Simulation summary

[r2SCAN meta-GGA] cubic CuBe (space group P2_13): bulk elastic modulus = 148 GPa